First-principles data

Task: estimate the B3LYP result for PbGe$_3$Se$_4$ in Pm (+3% biaxial strain in the (001) plane, other dimensions held).
Answer: calculated energy gap 1.98 eV

Q: What does GLLB-SC give for cubic rubidium lead bromide in Pm$\bar{3}$m?
A: The hole effective mass (harmonic mean over directions) is 0.193 m_e.

Task: estimate the PBE result for RuNiCuAl$_2$ in I4mm.
Answer: DOS near E$_F$ (about ±0.2 eV) 0.534 states/eV per atom

Task: estimate the HSE06@PBE result for Na$_2$SnWO$_6$ in R$\bar{3}$.
Answer: calculated energy gap 4.70 eV

Task: estimate the PBE+D3(BJ) result for ordered InTe$_{0.25}$Se$_{0.5}$S$_{0.25}$ in P3m1 (remark: doubtful: the gap is so narrow that the bands may be inverted).
Answer: hole effective mass (harmonic mean over directions) 0.162 m_e

Task: estimate the r2SCAN result for GeSe$_2$O$_6$ in P2$_1$/c.
Answer: ΔE$_f$ -1.16 eV atom⁻¹

Q: What does PET-MAD-S 1.6 (machine-learned potential) give for Zr$_2$AuCuSi$_4$ in P$\bar{4}$m2?
A: The G$_H$ is 76.29 GPa, the Young's modulus E in the Hill approximation is 189.4 GPa, the elastic tensor component C$_{11}$ is 212.8 GPa, the elastic tensor component C$_{12}$ is 85.73 GPa, the elastic tensor component C$_{13}$ is 85.29 GPa and the elastic tensor component C$_{33}$ is 167.5 GPa.

Q: What does PBEsol give for Sr$_2$AlNbO$_6$ (strontium aluminum niobate) in P4/mmm (+1.5% uniaxial strain along [100], other dimensions held) (remark: doubtful)?
A: The hole effective mass (harmonic mean over directions) is 1.375 m_e.

Task: estimate the PBE+D3(BJ) result for Sn$_3$S$_5$Se in P3m1 (+1% uniaxial strain along [11-20]).
Answer: hole effective mass (harmonic mean over directions) 0.549 m_e, strain energy per atom 0.738 meV/atom and uniaxial stress (tension positive) 1.047 GPa

Q: What does PBEsol give for cubic perovskite lanthanum aluminate (+3% uniaxial strain along [111], other dimensions held)?
A: The average nearest-neighbor distance ⟨d$_{NN}$⟩ is 2.057 Å, the minimum first-shell coordination distance d$_{min}$ of O is 1.905 Å and the longest O bond length in the first coordination shell is 1.905 Å.

Task: estimate the rigid-ion Morse (force field) result for MgCoO$_2$ in P3m1 (remark: not the ground state).
Answer: lowest zone-center optical phonon frequency (negative if imaginary) 88.95 cm-1

Q: What does LDA give for Zr2TiGeO8 in Cm?
A: The electron effective mass m* is 1.96 m_e.

Q: What does PBEsol give for PbSi$_7$C$_8$ in P3m1?
A: The mean atomic volume is 11.2 Å³ per atom.

Task: estimate the PBEsol result for In3Ga2P5 in R3m (+0.75% uniaxial strain along [11-20]).
Answer: calculated energy gap 0.61 eV

Q: What does B3PW91 give for Cu$_3$TeS$_3$Cl in R3m (+3% biaxial strain in the (0001) plane)?
A: The calculated min. direct gap is 1.773 eV.

Q: What does r²SCAN+D3(BJ) give for ordered AlTe$_{0.25}$Se$_{0.375}$S$_{0.375}$ in Cm (-2.25% biaxial strain in the (100) plane)?
A: The hole effective mass (harmonic mean over directions) is 0.362 m_e, the strain energy per atom is 10.15 meV/atom and the mean in-plane stress (negative in compression) is -2.928 GPa.

Task: estimate the LDA result for Mo2S3Te in Imm2 (+0.75% biaxial strain in the (010) plane).
Answer: calculated energy gap 0.42 eV

Q: What does PET-MAD-S 1.6+D3(BJ) (machine-learned potential) give for LiBiMoO$_6$ in Imma?
A: The lowest zone-center optical phonon frequency (negative if imaginary) is -344.3 cm-1.

Task: estimate the GW (G0W0 from PBE) result for TiSiO$_4$ (titanium orthosilicate) in Cmmm (+4.5% uniaxial strain along [001]).
Answer: calculated min. direct gap 2.854 eV

Q: What does PBEsol give for Hf2SnSiO8 in I-4m2 (remark: doubtful)?
A: The hole effective mass (harmonic mean over directions) is 3.805 m_e.

Task: estimate the PBEsol result for CsCl-type ScAl (+2.4% biaxial strain in the (001) plane, other dimensions held).
Answer: calculated energy gap 0.00 eV

Task: estimate the PET-OMAD-S (machine-learned potential) result for Cd$_3$Hg$_3$S$_4$Se$_2$ in P3m1.
Answer: elastic tensor component C$_{44}$ 12.41 GPa

Q: What does PBEsol give for ordered La$_4$N$_2$S$_{1.5}$Se$_{1.5}$ in Pm?
A: The minimum first-shell coordination distance d$_{min}$ of N is 2.338 Å and the longest N bond length in the first coordination shell is 2.421 Å.

Q: What does SevenNet-l3i5 (machine-learned potential) give for ordered Cd$_{0.25}$Zn$_{0.75}$S$_{0.25}$Se$_{0.75}$ in R3m (+1% uniaxial strain along [1-100])?
A: The mean atomic volume is 24.3 Å³ per atom.

Task: estimate the PET-MAD-S 1.6 (machine-learned potential) result for hcp iron in P6$_3$/mmc.
Answer: K$_0$ 268 GPa
In the lab, Fe (bcc, Im-3m) shows a bulk modulus of 168.3 GPa.

Task: estimate the PBEsol result for zinc-blende AlP in F-43m (-1.6% uniaxial strain along [110]).
Answer: static dielectric constant κ 10.5
Measurements on unstrained AlP (zincblende, F-43m) find a static permittivity of 9.8.

Task: estimate the MEAM (force field) result for Co$_3$NiAl$_4$ in R3 (-1.5% uniaxial strain along [11-20], other dimensions held).
Answer: strain energy per atom 0.972 meV/atom and uniaxial stress (tension positive) -2.040 GPa

Task: estimate the SevenNet-0 (machine-learned potential) result for ordered ZnSn$_{0.5}$Si$_{0.25}$Ge$_{0.25}$O$_3$ in R3 (at 5 GPa).
Answer: mean atomic volume 10.3 Å³ per atom

Q: What does rVV10 give for In$_2$BAl$_2$N$_5$ in R3m?
A: The hole effective mass (harmonic mean over directions) is 0.471 m_e.

Q: What does SCAN give for LiBr (lithium bromide) in Fm$\bar{3}$m (on the lattice of LiCl)?
A: The calculated energy gap is 6.54 eV.
As measured, unstrained LiBr (NaCl structure, Fm-3m) has a band gap of 7.95 eV.

Task: estimate the PET-OMAD-S (machine-learned potential) result for Co2Al5 in P63/mmc (-3% biaxial strain in the (0001) plane).
Answer: strain energy per atom 20.54 meV/atom and mean in-plane stress (negative in compression) -8.532 GPa

Task: estimate the PBE+U result for Eu$_2$Cu$_3$P$_4$ in Ibam.
Answer: maximum site-projected spin moment 6.710 μ_B